Compound & Space group & Method & K$_{0}$ [GPa] \\
\hline
Nb$_{36}$CrSi$_{23}$ & Pmm2 & PBEsol & 206 \\
Ba$_{3}$WN$_{4}$ & Pbca & r²SCAN+rVV10 & 56 \\
Li2MnGeO4 & Pmn21 & r²SCAN+U & 88 \\
ThAu2 & P6/mmm & r2SCAN & 116 \\